formula; symmetry; case; functional; remark; result
Al4NAs3; C2; neutral Al vacancy (next to 4 As), 48-atom cell; DFT-HSE06; -; mean density of states in a window of roughly ±0.4 eV centred on E_F 0.107 states/eV per atom
Co2PtCu2Al3; Pmm2, #25; -; DFT-r2SCAN; -; mean density of states in a window of roughly ±0.4 eV centred on E_F 0.448 states/eV per atom
Y2NiGe3; P6/mmm, #191; neutral Ge vacancy, 24-site supercell; DFT (LDA); -; mean density of states in a window of roughly ±0.4 eV centred on E_F 0.486 states/eV per atom
B2 ruthenium aluminide; -; Sn at the Ru position, 1-in-16 replacement; DFT-r2SCAN; -; mean density of states in a window of roughly ±0.4 eV centred on E_F 0.590 states/eV per atom
ordered Sn0.5Ge6.5C; Cm, #8; neutral C vacancy (site 1 of 2), 48-site supercell; GFN1-xTB (tight binding); -; mean density of states in a window of roughly ±0.4 eV centred on E_F 0.192 states/eV per atom
Ta2WVS8; P-6m2, #187; Br at the S position (site 4 of 4), 1-in-24 replacement; HSE06+D3(BJ); doubtful: the cell isn't fully relaxed; "mean density of states in a window of roughly ±0.4 eV centred on E_F 0.241 states/eV per atom; spin polarization near E_F -18.44 %; net spin magnetisation per cell 5.876 μ_B; maximum atom-resolved spin moment 1.079 μ_B"
Zr5Pb3P; P6_3/mcm, #193; O at the P position, 1-in-4 replacement; DFT-PBEsol; -; mean density of states in a window of roughly ±0.4 eV centred on E_F 0.545 states/eV per atom
Pt3Cu2Al10; C2/m, #12; neutral Pt-on-Al antisite (site 1 of 5), 45-site supercell; SOGGA; -; mean density of states in a window of roughly ±0.4 eV centred on E_F 0.372 states/eV per atom
Ca2Au3Zn6; P31m, #157; neutral Au self-interstitial, 33-site supercell; r²SCAN+SOC; -; mean density of states in a window of roughly ±0.4 eV centred on E_F 0.365 states/eV per atom
Mg2Pt5P2; P4/mmm, #123; -; DFT-r2SCAN; -; "mean density of states in a window of roughly ±0.4 eV centred on E_F 0.245 states/eV per atom; Voigt–Reuss–Hill shear modulus 54.73 GPa; isotropic Young's modulus in the Voigt–Reuss–Hill (VRH) scheme 148.9 GPa; C11 248.4 GPa; C12 107.8 GPa; C13 157.4 GPa"
L12 PdCu3; Pm-3m, #221; In at the Pd position, 1-in-8 replacement; DFT-PBEsol; doubtful; mean density of states in a window of roughly ±0.4 eV centred on E_F 0.296 states/eV per atom
InSn2Sb3; I4/mmm, #139; Te at the Sb position (next to 1 In and 5 Sn), 1-in-15 replacement; DFT-r2SCAN; -; mean density of states in a window of roughly ±0.4 eV centred on E_F 0.437 states/eV per atom
Ta4WTiC6; P3m1, #156; Zr at the Ta position (site 2 of 4), 1-in-16 replacement; r²SCAN+SOC; -; mean density of states in a window of roughly ±0.4 eV centred on E_F 0.302 states/eV per atom
Rh2CuSi; Fm-3m, #225; -; HISS; -; mean density of states in a window of roughly ±0.4 eV centred on E_F 0.233 states/eV per atom
Nb5V3C3N5; P3m1, #156; -; DFT-PBEsol; -; "mean density of states in a window of roughly ±0.4 eV centred on E_F 0.511 states/eV per atom; Voigt–Reuss–Hill shear modulus 197.3 GPa; isotropic Young's modulus in the Voigt–Reuss–Hill (VRH) scheme 490.3 GPa; C11 566.0 GPa; C12 195.1 GPa; C13 132.5 GPa"
Sr3NbAl2O9; P-3m1, #164; La at the Sr position (site 2 of 2), doped with 11.1% lanthanum; HSE12s; -; mean density of states in a window of roughly ±0.4 eV centred on E_F 0.269 states/eV per atom
Ge3Bi2S6; Cm, #8; -; GAM; -; mean density of states in a window of roughly ±0.4 eV centred on E_F 0.203 states/eV per atom
HfSn4Se10; C2/m, #12; As at the Se position (site 4 of 5), 1-in-20 replacement; rVV10; doubtful: it relaxed to a cell whose proportions differ from the given one's by over 8%; mean density of states in a window of roughly ±0.4 eV centred on E_F 0.380 states/eV per atom
TaNb2WP4; Pmm2, #25; Hf at the Nb position (site 2 of 2), 1-in-8 replacement; r²SCAN+SOC; -; mean density of states in a window of roughly ±0.4 eV centred on E_F 0.298 states/eV per atom
Pd8Zn2As; Immm; neutral Zn-on-Pd antisite (next to 8 Pd and 4 Zn), 33-atom cell; DFT-r2SCAN; -; mean density of states in a window of roughly ±0.4 eV centred on E_F 0.369 states/eV per atom
ordered Ga2.5Al1.5N3P; Cm, #8; Sn at the P position (next to 3 Al and 1 Ga), 1-in-4 replacement; DFT-PBEsol; -; mean density of states in a window of roughly ±0.4 eV centred on E_F 0.056 states/eV per atom
CrPdAgAu; Pmmm, #47; -; DFT-PBEsol; -; "mean density of states in a window of roughly ±0.4 eV centred on E_F 0.635 states/eV per atom; spin polarization near E_F 76.03 %; Voigt–Reuss–Hill shear modulus 56.14 GPa; isotropic Young's modulus in the Voigt–Reuss–Hill (VRH) scheme 150.2 GPa; maximum atom-resolved spin moment 3.619 μ_B; mixing enthalpy with respect to P4/mmm CrPdAu2 and P4/mmm CrPdAg2 -17.46 meV per atom"
YScPt4Al2; P-6m2, #187; Ge at the Al position, 1-in-8 replacement; DFT-PBEsol; -; mean density of states in a window of roughly ±0.4 eV centred on E_F 0.492 states/eV per atom
Mg3Zr2; R-3m, #166; Nb at the Zr position, 1-in-14 replacement; DFT-HSE06; -; mean density of states in a window of roughly ±0.4 eV centred on E_F 0.546 states/eV per atom
PtNi3GeSi3; R3, #146; Co at the Pt position, 1-in-4 replacement; DFT (LDA); -; mean density of states in a window of roughly ±0.4 eV centred on E_F 0.392 states/eV per atom
hexagonal close-packed titanium; -; substitutional Cd, 1-in-36 replacement; DFT (LDA); -; mean density of states in a window of roughly ±0.4 eV centred on E_F 1.346 states/eV per atom
Ti2MoCoIr2Si3; Amm2, #38; -; TM; -; mean density of states in a window of roughly ±0.4 eV centred on E_F 0.717 states/eV per atom
Sr2ScZrO6; C2/m, #12; F at the O position (3-fold site), 1-in-18 replacement; DFT-PBEsol; -; mean density of states in a window of roughly ±0.4 eV centred on E_F 0.726 states/eV per atom
Y2Ir3Rh; R-3m, #166; Au at the Rh position, 1-in-4 replacement; DFT-PBEsol; -; mean density of states in a window of roughly ±0.4 eV centred on E_F 0.720 states/eV per atom
ordered TiMnRhGa0.5Al0.5; P-4m2, #115; neutral Ti vacancy (site 1 of 2), 32-site supercell; DFT-PBEsol; -; "mean density of states in a window of roughly ±0.4 eV centred on E_F 0.647 states/eV per atom; spin polarization near E_F -20.41 %; net spin magnetisation per cell 11.48 μ_B; maximum atom-resolved spin moment 3.090 μ_B"
YCuIn5; P4/mmm; neutral In-on-Y antisite, 28-atom cell; DFT-r2SCAN; -; mean density of states in a window of roughly ±0.4 eV centred on E_F 0.402 states/eV per atom
B6C; R-3m, #166; Ge at the C position, 1-in-8 replacement; DFT-PBEsol; -; mean density of states in a window of roughly ±0.4 eV centred on E_F 0.126 states/eV per atom